Computed values

## zinc-blende Si0.5Ge0.5, P-vacancy pair (PGe–VSi), ordered alloy, total magnetic moment 0 μB for q = +1 and 1 μB for q = 0
HISS results
remark: the carrier changes its orbital on the way; other motions may carry the capture; such barriers missed their lab check, and real ones can be far lower
Marcus capture barrier (electron capture at charge +1): 1.53 eV

## the reaction Ti(NH3)CpCl* → TiCpCl* + NH3* on N/Ti-terminated TiN(100)
optB88-vdW//rev-vdW-DF2 results
remark: this method puts whole depositions too far uphill
reaction energy (each species adsorbed separately): -0.24 eV

## gaseous NiO, name: nickel monoxide
binary-encounter-Bethe (BEB) theory on G0W0 levels//ωB97X-D3(BJ) results
remark: not checked against measurements
total electron-impact ionization cross section at 70 eV: 5.67 Å²
total electron-impact ionization cross section at 100 eV: 5.95 Å²
total electron-impact ionization cross section at 200 eV: 5.54 Å²
total electron-impact ionization cross section at 500 eV: 3.86 Å²
total electron-impact ionization cross section at 1000 eV: 2.53 Å²

## water attack on the Si-H bond of the Si(GeH3)3-H cluster (model for SiGe), aided by H3PO4, in aqueous solution, explicit solvation by 3 extra waters, 1 molar etchant, direct channel, not via an adduct
ωB97M-V/C-PCM//B3LYP-D4 results
remark: this method missed its lab check; the change with temperature is unreliable
log10 of the Eyring rate per bond in s⁻¹ (80 °C, 1 mol/L of etchant): -12.4
log10 of the Eyring rate per bond in s⁻¹ (160 °C, 1 mol/L of etchant): -9.7

## As dangling bond (backed by two Ga and one Al) with added OH near the interface of Al2O3 on As-terminated GaAs(001), in the GaAs layer, 1.0 Å from its lower arsenic-terminated (001) boundary with Al2O3 (interface 2)
r2SCAN meta-GGA results
remark: one site in one model; the site was built around H, so may be tight; a lower structure may be missing; the passivant also bonds to other atoms; not checked against measurements
binding energy (positive if bound) relative to a free OH radical (Fermi level at the VBM of GaAs): 2.85 eV
binding energy (positive if bound) relative to a free OH radical (Fermi level at mid-gap of GaAs): 3.28 eV
binding energy (positive if bound) relative to a free OH radical (Fermi level at the CBM of GaAs): 3.57 eV

## (10-10)-oriented LaCl3 surface, reaction La* + 3 Cl* + 2 CH3SH(g) → La vacancy + LaCl(SCH3)2(g) + 2 HCl(g) at a top La atom (originally bonded to 8 Cl), simulation cell with a 1.96 nm² cross-section parallel to the surface
ωB97M-V//r2SCAN+rVV10 results
remark: r2SCAN+rVV10 missed its lab check on which materials etch
overall reaction energy per atom removed: 7.22 eV

## Zn_5 cluster adsorbed on the α-cristobalite SiO2(101) surface at a coverage of 4.9 single silanols/nm², unreacted adsorbed state
r2SCAN+rVV10 results
remark: this method missed its lab check; a larger cell may hold a lower, longer shape; the flat form isn't level
energy of the heaped or upright form less the flat-lying form: -0.55 eV

## electron-induced loss of a singly charged bromine cation from gas-phase Si2Br6 leaving neutral SiBr3SiBr2 and 2 free electrons, parent molecule: hexabromodisilane
CCSD(T)//ωB97X-D3(BJ) results
remark: not checked against measurements
thermochemical threshold energy at 0 K: 15.44 eV

## O3 adsorbed on chlorinated α-Al2O3(0001) bearing 5.1 terminal Cl and 5.1 bridging OH per nm², intact molecule, surface coverage 0.73 nm^-2
rev-vdW-DF2//r2SCAN+rVV10 results
remark: not checked against measurements
adsorption energy (negative if bound): -0.33 eV

## niobium trialuminide (space group I4/mmm), substitutional Ti impurity at the Al site (TiAl), lowest-energy inequivalent site
PBEsol on r2SCAN geometries results
remark: not checked against measurements
solution energy (against bulk Ti and bulk Al): 0.52 eV

## Si2H6 adsorbed on bare rutile TiO2(110), coverage 0.87 per nm², intact
r2SCAN+rVV10 results
remark: at best metastable, as a reacted form is lower in r2SCAN+rVV10
vacuum level shift on adsorption: -0.58 eV

## BiSbTe3 (space group P2/m), substitutional Ga impurity at the Sb site (GaSb), chemically ordered alloy
r2SCAN+rVV10 with HSE06 band edges results
remark: an unsure finite-size correction; a lower state may be missing; this method missed its lab check on levels
zero phonon line (hole capture at charge -2): 0.38 eV
relaxation energy (hole capture at charge -2): 0.13 eV
classical barrier to nonradiative capture (hole capture at charge -2): 0.12 eV

## Ta2AlC (space group P63/mmc), Si migration by the vacancy mechanism, on Al's site, paired with a vacancy of Al
optB86b-vdW on r2SCAN geometries results
remark: the same calculation in r2SCAN missed its lab check
activation energy of diffusion at a fixed vacancy concentration: 0.52 eV

## h-boron nitride, Mg-N pair (MgB–NB), at the measured lattice, charge +2, spin 1/2, about C1 symmetry, nucleus: Mg with 4 N at 1.94 to 2.11 Å, part of the defect, 1.97 Å from the atom with the most spin
DD-PBE0 on HSE06 geometries results
quadrupole coupling eQVzz/h of ²⁵Mg: -14.4 MHz
net spin on the atom (in its Voronoi cell): 0.000 electrons

## elementary step Ni(CH3N(CH2)CH2CH2N(CH3)CH3)Cl2* → NiCl2* + CH3N(CH2)CH2CH2N(CH3)CH3* over Al–Ni-terminated NiAl(110)
harmonic transition-state theory on RPBE//rev-vdW-DF2 results
log10 of the forward rate constant in s⁻¹ (200 °C): 10.6
log10 of the forward rate constant in s⁻¹ (300 °C): 11.1
log10 of the forward rate constant in s⁻¹ (400 °C): 11.4
log10 of the backward rate constant in s⁻¹ (300 °C, per site at unit coverages): 10.2

## rock salt AlN with Sr on 12.5% of the cation sites and Hf on 12.5% of the cation sites, stress-free, one quasi-random Al36Sr6Hf6N48 cell
HSE06 on r2SCAN+rVV10 geometries results
remark: this method missed its lab check
calculated band gap (counting any defect levels): 3.32 eV

## reaction (CH3)2NNH2* → N(CH3)2* + NH2* on Rh(111) precovered with 1.3 hfac per nm², 1.57 nm² cell, hfac: hexafluoroacetylacetonate
harmonic transition-state theory on rev-vdW-DF2 results
remark: this method missed its lab check on clean surfaces' barriers; any barrier to entering the layer is left out; may be too fast, as any rise to the separated fragments isn't counted
log10 of the reaction probability per collision from the gas (300 °C, if the layer doesn't block it): 0.0

## HF-mediated Ga–O bond scission in the Ga2O3 model cluster GaF2(H2O)-OGa(OH)2(H2O) in water, 3 added explicit waters, c(etchant) = 1 mol/L, via initial addition of the new group to the metal
ωB97M-V/C-PCM//B3LYP-D4 results
remark: this method missed its lab check; the metal has fewer neighbors than in many solids, so may react far more easily than its film; the metal may hold too few waters; ωB97M-V's barriers on metals are below measured ones; forms with a further bridge, which can be much lower, were left out
Gibbs energy barrier at 25 °C (largest rise from the reactants or any minimum reached first): 42.8 kJ/mol
log10 of the Eyring rate per bond in s⁻¹ (25 °C, 1 mol/L of etchant): 5.3

## gaseous HfCp2, name: bis(cyclopentadienyl)hafnium
G0W0@ωB97X-D3(BJ)//ωB97X-D3(BJ) results
remark: not checked against measurements; a ground state's spin is unsure
binding energy of occupied level 7 (counted from the highest, with levels of like energy grouped): 12.6 eV
binding energy of occupied level 8 (counted from the highest, with levels of like energy grouped): 13.0 eV
binding energy of occupied level 9 (counted from the highest, with levels of like energy grouped): 13.6 eV
binding energy of occupied level 10 (counted from the highest, with levels of like energy grouped): 13.7 eV
binding energy of occupied level 11 (counted from the highest, with levels of like energy grouped): 17.4 eV
binding energy of occupied level 12 (counted from the highest, with levels of like energy grouped): 17.9 eV

## monoclinic HfO2 (space group P21/c), In on Hf's site next to Ta on Hf's site, charge +1, spin 1/2, about C1 symmetry, nucleus: In with 7 O at 2.11 to 2.37 Å, part of the defect, 2.2 Å from the atom with the most spin
HSE06 hybrid DFT results
remark: the isotropic part lacks core polarization
principal ¹¹⁵In hyperfine value (smallest in size): -65.1 MHz
principal ¹¹⁵In hyperfine value (middle in size): -66.5 MHz
principal ¹¹⁵In hyperfine value (largest in size): -70.9 MHz

## amorphous oxide with a metal composition of In:Ga:Zn = 3:1:2, O atom (bonded to 3 In and 1 Zn; 2.89 Å from the defect) at an O vacancy with one H 4.4 Å away (charge -1; as H on metal; the missing O was bonded to 3 In; the metals nearest to the vacant site are In at 1.5 Å, In at 2.2 Å, Ga at 2.5 Å, In at 2.7 Å and In at 3.5 Å)
r2SCAN meta-GGA results
remark: such values missed their lab check; a learned potential made the glass; it may ionize in a larger cell; metals trap two of the electrons, and in HSE06 such forms are almost never as stable as charge +1; includes a lasting rearrangement of the glass
quadrupole coupling C_Q of ¹⁷O: 1.93 MHz
field-gradient asymmetry η: 0.58

## (Sr, Si)-codoped w-GaN with Sr on 4.17% and Si on 4.17% of cation sites, zero stress, single Ga44Sr2Si2N48 SQS, lowest-energy unconstrained switching path found, 48 f.u. reversed
HSE06 on r2SCAN+rVV10 geometries results
calculated band gap (at the transition state): 2.61 eV

## amorphous indium-gallium oxide (1:5 In:Ga), In atom (neighbours O at 2.14, 2.17, 2.24, 2.25 and 2.40 Å; H at 1.72 Å; nearest metal Ga at 3.11 Å; 1.72 Å from the defect) at interstitial H (charge -1; as H on metal; nearest metals In at 1.7 Å, Ga at 2.3 Å, Ga at 2.7 Å, Ga at 2.9 Å and Ga at 3.0 Å)
LAK on r2SCAN geometries results
remark: such values missed their lab check, which had only other elements; a learned potential made the glass; usually not the lowest form at this charge; includes a lasting rearrangement of the glass
quadrupole coupling C_Q of ¹¹⁵In: -405 MHz
field-gradient asymmetry η: 0.67

## amorphous oxide with a metal composition of In:Ga:Zn = 1:3:6, Ga atom (with a share of the trapped electrons; neighbours O at 1.88, 1.90 and 1.94 Å; nearest metal Zn at 2.53 Å; 1.61 Å from the defect) at an O vacancy (charge 0; the missing O was bonded to 1 Ga and 3 Zn; nearest metals Ga at 1.6 Å, Zn at 1.6 Å, Zn at 2.1 Å, Zn at 2.4 Å and Ga at 3.4 Å)
LAK ΔSCF on r2SCAN geometries results
remark: not checked against measurements; a learned potential made the glass
core-level Ga 2p binding-energy shift (relative to its element's mean in the defect-free film): -0.59 eV

## polar-oriented GaN with SiO2 overlayers, N atom (bonded to 1 Ge at 1.89 Å and 3 Ga at 1.91 to 1.98 Å; bonded to the added Ge; 1.6 Å into the GaN from the interface at the Ga face (0001) of GaN) at a Ga dangling bond (backed by three N) with Ge in place of the Ga (charge +1; spin moment 1 μB; 0.7 Å into the GaN from the interface at the Ga face (0001) of GaN) in a stack
r2SCAN ΔSCF on HSE06 geometries results
remark: atoms' shifts narrowly missed their lab check; one small model of the interface; the mean of any spin-split line
core-level N 1s binding-energy shift (relative to the same atom without the defect): 1.03 eV

## BHBr2* → BBr2* + H* on Mo(111)
harmonic transition-state theory on RPBE//rev-vdW-DF2 results
remark: only an estimate, as no saddle converged; further bonds break past the saddle
log10 of the backward rate constant in s⁻¹ (300 °C, per site at unit coverages): 9.9

## (001)Si/SiO2 structure, Si dangling bond (backed by three Si, a model of the Pb1 centre) with As in place of the Si (charge 0; 0.5 Å into the Si from the interface; nearest its centre are As at 0.0 Å, Si at 2.4 Å and Si at 2.4 Å) in a stack
PBEsol on HSE06 geometries results
remark: atoms' shifts narrowly missed their lab check; one small model of the interface
initial-state Si 2p binding-energy shift caused by the defect (one atom 2.4 Å from the defect's centre, the lower in value of 2 sorts there): 0.21 eV
initial-state Si 2p binding-energy shift caused by the defect (mean over 2 atoms 2.4 Å from the defect's centre, the higher in value of 2 sorts there): 0.28 eV
initial-state O 1s binding-energy shift caused by the defect (one atom 3.3 Å from the defect's centre): 0.00 eV
initial-state O 1s binding-energy shift caused by the defect (one atom 3.4 Å from the defect's centre): 0.05 eV
initial-state O 1s binding-energy shift caused by the defect (one atom 3.5 Å from the defect's centre, the lower in value of 2 sorts there): -0.02 eV
initial-state O 1s binding-energy shift caused by the defect (one atom 3.5 Å from the defect's centre, the higher in value of 2 sorts there): 0.05 eV

## Cd-doped InSb (F-43m, 2.3×10²⁰ cm⁻³, 1.56% of In sites substituted), periodically arranged neutral impurities, cell dimensions from r2SCAN+rVV10 for the undoped crystal, no spin-orbit interaction
r2SCAN meta-GGA results
remark: not checked against measurements
Fermi level below the valence band edge (undoped host with as many holes in jellium): 0.127 eV

## amorphous gallium-zinc oxide (1:1 Ga:Zn), H atom (neighbours Zn at 1.62 Å (which has 3 O), Zn at 1.73 Å (4 O); nearest O at 2.57 and 2.67 Å) at an O vacancy with one H 2.2 Å away (charge -1; as H on metal; the missing O was bonded to 2 Ga and 2 Zn; the metals nearest to the vacant site are Ga at 1.4 Å, Ga at 1.6 Å, Zn at 2.1 Å, Zn at 2.6 Å and Zn at 2.7 Å)
LAK on r2SCAN geometries results
remark: such values missed their lab check, which had only other elements; a learned potential made the glass; metals trap two of the electrons
quadrupole coupling C_Q of ²H: 0.087 MHz
field-gradient asymmetry η: 0.09

## pseudomorphic Al0.25Ga0.75N/GaN(0001), Ga atom (bonded to 1 H at 1.83 Å and 4 N at 1.97 to 2.03 Å; bonded to the added H; 1.6 Å into the GaN from the interface at the N face (000-1) of GaN) at interstitial H (charge -1; 2.3 Å into the GaN from the interface at the N face (000-1) of GaN) in a stack
HSE06 ΔSCF results
remark: atoms' shifts narrowly missed their lab check; one small model of the interface; the alloy is an ordered stand-in
core-level Ga 2p binding-energy shift (relative to the same atom without the defect): -0.71 eV

## intact Ga–O bond close to the Al2O3/GaN(0001) interface, 0.1 Å into the amorphous Al2O3 from interface 1, the Ga face, (0001), of GaN against Al2O3, total charge 0, reaction: among the atoms of Ga-O + HF, a step that breaks Ga-O, Al-F, O-H and Al-F and forms Ga-F, O-H, O-Al and O-Al
RPBE + transition-state theory with a kT/h prefactor results
remark: one path at one site in one model; a more direct path may be much lower; not checked against measurements
log10 of the zero-point-corrected forward rate per second (at 125 °C): -10.3
log10 of the zero-point-corrected forward rate per second (at 400 °C): -0.6
log10 of the zero-point-corrected reverse rate per second (at 125 °C): 7.7
log10 of the zero-point-corrected reverse rate per second (at 400 °C): 10.0

## Mg-decorated (11-23)[1-100] symmetric tilt grain boundary in hcp Ru, substitutional (Ru replaced), solute loading 1.21 atoms per nm²
PBEsol + Landauer transport results
remark: the same calculation in r2SCAN missed its lab check on pure metals' clean boundaries; may not be converged
specific resistance added to the clean boundary's: 0.019 fΩ m²
specific resistance: 0.666 fΩ m²
mean electron reflection probability: 53.5 %
Landauer conductance per area: 0.8033 ×10¹⁵ S/m²